Calculated properties

The initial uptake of tricarbonyl(1,3-cyclohexadiene)ruthenium after the inhibitor acetylacetone (enol) (100 Pa; a full layer wherever it stays) on bare TiN(100) substrate compared with an amorphous Si3N4 substrate exposing 4.3 NH2 and 4.3 NH sites per nm² (at 10 Pa precursor) was studied in transition-state theory on rev-vdW-DF2//r²SCAN+rVV10 (no better than guessing on published processes) (remark: this method missed its lab check on sticking probabilities; first steps on ideal surfaces, not a film's selectivity; one patch of a glass that a learned potential made; the slab has a lower form; this approach missed its lab check on selectivity; uptake on TiN(100) may be too low), where its log10 of the uptake rate on TiN(100) over that on Si3N4 at 150 °C equals -27.5, its log10 of the uptake rate on TiN(100) over that on Si3N4 at 250 °C equals -22.7 and its log10 of the uptake rate on TiN(100) over that on Si3N4 at 350 °C equals -19.4.